Calculated properties

Compound, Space group, System, Method, Remark, Result
aqueous-phase deprotonation reaction [Pt(NH₂OH)(H₂O)₃]²⁺ → [Pt(NH₂OH)(OH)(H₂O)₂]⁺ + H⁺, -, "ligand, in any protonation state: hydroxylamine", DLPNO-CCSD(T)/CBS//B3LYP-D4 plus ωB97M-V/SMD solvation with no outer waters and a literature proton hydration energy, the same calculation in ωB97M-V/SMD missed its lab check; the method's mean absolute error on like measurements is 4.4 log units, pKa at 25 °C -2.9
"Hf₀.₅Zr₀.₅O₂:Al (Pca2₁, 12.5% cation-site substitution, 3.12% of O sites vacant for charge balance)", -, "epitaxially strained to the (111) plane of the polar phase at 0% biaxial strain, in its own lowest-energy orientation, single Hf₁₄Zr₁₄Al₄O₆₂ SQS", r2SCAN+rVV10, the best-oriented polar phase is strongly distorted, effective coordination number of Al 5.0; mean bond length of Al 1.891 Å; effective coordination number of Hf 6.4; mean bond length of Hf 2.114 Å; effective coordination number of Zr 6.3; mean bond length of Zr 2.129 Å
"amorphous mixed oxide of indium, gallium and zinc in the atomic proportions 1:4:1", -, "O atom (bonded to 2 Ga and 1 Zn; 3.75 Å from the defect) at an O vacancy holding one H (charge +1; as H on metal; the missing O was bonded to 1 In and 2 Ga; nearest metals Ga at 2.0 Å, In at 2.1 Å, Ga at 2.2 Å, Ga at 3.1 Å and In at 3.6 Å)", LAK on r2SCAN geometries, such values missed their lab check; a learned potential made the glass, quadrupole coupling C_Q of ¹⁷O 5.68 MHz
the gas-phase insertion SiHCl3 + GeH2 → GeH3SiCl3, -, -, PBE0-D3(BJ)//ωB97X-D3(BJ), -, reaction enthalpy at 298 K -191.5 kJ/mol
parallel bilayer of H-WTe2 on ZrS2 in AbC AbA stacking, -, "stacking sequence read from the bottom up, capital letters denote anions, lattice-matched by strain", rev-vdW-DF2, "not checked against measurements; rough, as the gap is nearly or fully closed; sensitive to the choice of valence shells", interlayer spacing between the facing atomic planes 3.096 Å
c-boron nitride, -, "substitutional oxygen on the nitrogen site complexed with substitutional oxygen on the nitrogen site (O(N)–O(N)), Cs-symmetric defect, net charge 0", PBEsol at r2SCAN's lattice, -, mean distance from O to 3 B neighbours (for the defect's O with the shorter distance to its nearest B) 1.482 Å; mean distance from O to 3 B neighbours (for the defect's O with the longer distance to its nearest B) 1.541 Å
Ga interstitial near the amorphous Al₂O₃/amorphous InGaZn₄O₇ interface, -, "d = 0.2 Å into a-Al₂O₃ (interface 1), coordination 4 O for charge +3 and 3 O + 2 Zn for charge +1", r2SCAN meta-GGA, one site in one model; a metastable level in HSE06; the same calculation in HSE06 missed its lab check, transition level above valence band of amorphous InGaZn4O7 (+2/+1) 1.19 eV
cubic aluminium arsenide, -, "vacant arsenic site complexed with substitutional beryllium on the aluminum site (Va(As)–Be(Al)), Cs-symmetric defect, net charge -1", RPBE at r2SCAN's lattice, -, "mean distance from Be to 3 As neighbours (for the defect's Be, 64-site cell, one k-point) 2.213 Å"
bare W(110) surface, -, "C atom (bonded to 3 H and C; one of 2 alike) of intact adsorbed SiMe3(NEt2), coverage 0.88 × 10¹⁴ cm⁻²", RPBE ΔSCF on r2SCAN+rVV10 geometries, "its lab check passed, but had no case like this; the hole is probably overscreened in this small cell; a charge-transfer final state, so the main line may lie higher", "core-level C 1s binding energy (from the Fermi level, calibrated to one measured line) 285.48 eV"
the aqueous equilibrium [Ag(C2H3O2)(H2O)2] + C2H3O2⁻ ⇌ [Ag(C2H3O2)2]⁻ + 2 H2O, -, "ligand, in any protonation state: acetate", LC-ωPBE-D3(BJ)/SMD//B3LYP-D4 with no outer waters, the same calculation in ωB97M-V/SMD missed its lab check; the method's mean absolute error on like measurements is 10.4 log units, log10 of the binding constant at 25 °C 5.8
zinc-blende gallium monophosphide, F4̄3m, "substitutional silicon on the gallium site complexed with substitutional oxygen on the phosphorus site (Si(Ga)–O(P)), charge -1, spin 1/2, about C1 symmetry, nucleus: P with 4 Ga at 2.35 to 2.57 Å, 5.22 Å from the atom with the most spin", HSE06 hybrid DFT, this charge is never the stable one; the isotropic part lacks core polarization, principal ³¹P hyperfine value (smallest in size) 306 MHz; principal ³¹P hyperfine value (middle in size) 315 MHz; principal ³¹P hyperfine value (largest in size) 340 MHz
substitutional Zn on an Hf site near the amorphous HfO₂/amorphous InGaZnO₄ interface, -, "depth 5.5 Å in a-HfO₂ from interface 2, CN(O) = 7, E_F at the a-InGaZnO₄ VBM, chemical potentials from hcp Zn and hcp Hf", r2SCAN meta-GGA, one site in one model; not checked against measurements, formation energy (charge 0) 9.37 eV; formation energy (charge -1) 10.42 eV; formation energy (charge -2) 11.11 eV
single Pt atom adsorbed at the B step edge (triangular microfacet) of Ag(111), -, -, r2SCAN+rVV10, "this method missed its lab check on metal adatoms; the adatom is metastable, as it's lower once it enters or rearranges the surface", "adsorption energy at the step's foot, from the free atom (negative if bound) -5.116 eV"
clean molybdenum (110) surface, -, "ordered monolayer of the phosphonic acid C11H26NO3P (R-PO(OH)2 → RPO3H* + ½ H2, R = 11-aminoundecyl), packing density 3.58 molecules/nm², 1 per supercell", rev-vdW-DF2, this kind of calculation missed its lab check; such changes were mostly too negative, change in work function on coating -1.89 eV
BAs (space group F-43m) doped with Si to 2.3×10²¹ cm⁻³ (6.25% substitution of B), -, "neutral dopants arranged periodically, fixed undoped r2SCAN cell, without spin-orbit interaction", HSE06 on r2SCAN geometries, not checked against measurements, shift of the valence band edge on doping (aligned at the host's cores) -0.085 eV; spectral weight kept by the valence band edge 99 %; share of the valence band edge on Si 2.5 %; shift of the conduction band edge on doping (aligned at the host's cores) -0.252 eV; spectral weight kept by the conduction band edge 98 %; share of the conduction band edge on Si 6.6 %
the reaction CHCHCHCHCHO* → CHCHCHCHCO* + H* on Pt(111), -, -, RPBE//rev-vdW-DF2, not checked against measurements, reaction energy (each species adsorbed separately) -0.37 eV
"single Ca atom on Se-deficient freestanding monolayer 1T-HfSe₂, one Se atom removed from the top surface", -, adsorbed from below, r2SCAN+rVV10, -, Bader charge of Ca 1.49 e; Hirshfeld moment of Ca 0.03 μB; net spin moment 2 μB; shortest Ca-Se distance 2.69 Å
the reaction SiF3CH3* → CH3* + SiF3* on Ni/Si-terminated NiSi(010) (axes b < a < c), -, -, r2SCAN+rVV10//rev-vdW-DF2, "the same calculation in rev-vdW-DF2 missed its lab check; only an estimate, as no saddle converged", activation barrier from the adsorbed reactant 0.88 eV; energy of the transition state relative to the gas-phase reactant 0.54 eV
OH-terminated m-ZrO₂(1̄11) (4.5 bridging OH nm⁻²), -, "surface Zr atom (bonded to 6 O, and to F of the adsorbate; 1.5 Å below the adsorbate-free surface's top heavy atom) beside intact adsorbed ClF3, coverage 0.75 × 10¹⁴ cm⁻²", PBEsol ΔSCF on r2SCAN+rVV10 geometries, "its lab check passed, but had no case like this; at best metastable, as a reacted form is lower; less sure for a transition metal in a compound", core-level Zr 3d5/2 binding-energy shift (relative to the substrate's own line) -0.04 eV
NH₂ adsorbed on Ru/Si-terminated CsCl-type RuSi(110) precovered with 6.2 N per nm², -, 0.97 nm² surface supercell, r2SCAN+rVV10//rev-vdW-DF2, the same calculation in rev-vdW-DF2 missed its lab check on clean surfaces; the surface itself rearranges; an adsorbed state may be short-lived, formation energy (against NH3(g) and H2(g)) -0.65 eV; change in adsorption energy from the clean surface (positive if weaker) -0.32 eV
silver at the symmetric [1̄11] tilt boundary Σ7 (321) of fcc rhodium, -, "substitutional at Rh site, 1.23 solute atoms/nm²", r2SCAN meta-GGA, -, "shortest Ag-Rh distance 2.63 Å; Bader charge of the Ag solute 0.06 e; expansion normal to the boundary, relative to the clean one 0.04 Å"
a-HfO₂ with OH coverage of 6.7 nm⁻², -, "C atom (bonded to 2 H and O, and to O of the surface) of intact adsorbed HCHO, coverage 0.84 × 10¹⁴ cm⁻²", PBEsol ΔSCF on r2SCAN+rVV10 geometries, "its lab check passed, but had no case like this; one small patch, and a learned potential made the glass; at best metastable, as a reacted form is lower; a bond of the surface opens", "core-level C 1s binding energy (from the vacuum level of the adsorbate-free surface, calibrated to one measured line) 292.96 eV"
iridium, Fm3̄m, "cleavage fracture on a (111) plane decorated with Os_Ir substitutional defects, Os areal density 3.91 nm⁻², i.e. 1 per 4 in-plane primitive cells, uncharged cell, interlayer spacing 2.22 Å at the cut", r2SCAN+rVV10 on r2SCAN geometries, not checked against measurements, relaxed work of separation (both faces together) 6.06 J/m²
F-43m AlAs host with tellurium incorporated at 1.56% of the arsenic lattice positions (3.4×10²⁰ cm⁻³), -, "neutral dopants arranged periodically, fixed undoped r2SCAN cell, without spin-orbit interaction", LAK on r2SCAN geometries, the same calculation in HSE06 missed its lab check, Fermi level above the valence band edge 2.353 eV; optical effective mass of the electrons 0.404 m_e; unscreened plasma energy 1.08 eV